Calculated properties

amorphous Ge26As15Se59 | r2SCAN meta-GGA (remark: a learned potential made the glass) | ε(0) 9.64
melt-quenched amorphous Ge$_{50}$Se$_{30}$S$_{20}$ | r2SCAN meta-GGA (remark: a learned potential made the glass) | ε(0) 22.2
melt-quenched amorphous 47.7SiO$_{2}$–28SrO–20.7ZrO$_{2}$–3.6Al$_{2}$O$_{3}$ (mol%) | r²SCAN+rVV10 (remark: a learned potential made the glass) | dens. 3.626 g cm⁻³ | Young's modulus E 77.9 GPa | mean coordination of the cations 5.18 | average bond length d$_{avg}$ 2.103 angstrom | ΔE$_{f}$ -3.26 eV/atom
melt-quenched amorphous 44.1HfO$_{2}$–42.9TiO$_{2}$–13Al$_{2}$O$_{3}$ (mol%) | r²SCAN+rVV10 (remark: a learned potential made the glass) | dens. 6.215 g cm⁻³ | Young's modulus E 153 GPa | mean coordination of the cations 5.76 | average bond length d$_{avg}$ 1.993 angstrom | ΔE$_{f}$ -3.46 eV/atom
a-Ni$_{63}$Ti$_{28}$Cu$_{9}$ | r2SCAN meta-GGA (remark: a learned potential made the glass) | dens. 7.668 g cm⁻³ | mean coordination 12.2 | average bond length d$_{avg}$ 2.572 angstrom | ΔE$_{f}$ -0.244 eV/atom
melt-quenched amorphous Si$_{13}$Sb$_{11}$Te$_{76}$ | a learned potential | dens. 5.271 g cm⁻³ | atom density 27.84 atoms/nm³ | mean coordination number ⟨r⟩ 2.631
amorphous Zr35Mg26La24Hf15 oxide | r2SCAN meta-GGA (remark: a learned potential made the glass) | ε(0) 19.0
melt-quenched amorphous Si$_{0.7}$Al$_{0.23}$Ba$_{0.07}$O$_{0.87}$N$_{0.63}$ | r²SCAN+rVV10 (remark: a learned potential made the glass) | dens. 3.107 g cm⁻³ | Young's modulus E 137 GPa | mean coordination of the cations 4.34 | average bond length d$_{avg}$ 1.885 angstrom | ΔE$_{f}$ -2.20 eV/atom
amorphous Ti54Si46 oxide | r²SCAN with HSE06's shift (remark: a learned potential made the glass) | calculated Tauc gap 4.42 eV | refractive index at 633 nm 1.875
melt-quenched amorphous 76Ta$_{2}$O$_{5}$–24Nb$_{2}$O$_{5}$ (mol%) | r2SCAN meta-GGA (remark: a learned potential made the glass) | ε(0) 21.2
melt-quenched amorphous 69.1SnO$_{2}$–21.2In$_{2}$O$_{3}$–9.7ZnO (mol%) | r2SCAN meta-GGA (remark: a learned potential made the glass) | ε(0) 15.8
melt-quenched amorphous Si$_{0.71}$Ca$_{0.29}$O$_{1.286}$N$_{0.282}$ | r²SCAN+rVV10 (remark: a learned potential made the glass) | dens. 2.666 g cm⁻³ | Young's modulus E 84.1 GPa | mean coordination of the cations 4.52 | average bond length d$_{avg}$ 1.937 angstrom | ΔE$_{f}$ -2.72 eV/atom
a-Fe$_{59}$Ni$_{26}$B$_{15}$ | r2SCAN meta-GGA (remark: a learned potential made the glass) | dens. 7.744 g cm⁻³ | mean coordination 12.2 | average bond length d$_{avg}$ 2.474 angstrom | ΔE$_{f}$ 0.0251 eV/atom
a-Fe$_{55}$Co$_{23}$Hf$_{11}$P$_{11}$ | r2SCAN meta-GGA (remark: a learned potential made the glass) | dens. 8.829 g cm⁻³ | mean coordination 12.4 | average bond length d$_{avg}$ 2.620 angstrom | ΔE$_{f}$ -0.139 eV/atom
melt-quenched amorphous P$_{12}$Se$_{88}$ | r²SCAN with HSE06's shift (remark: a learned potential made the glass) | refractive index at 1550 nm 2.663
melt-quenched amorphous 96.9HfO$_{2}$–3.1Ta$_{2}$O$_{5}$ (mol%) | r²SCAN with HSE06's shift (remark: a learned potential made the glass) | calculated Tauc gap 5.25 eV | refractive index at 633 nm 2.108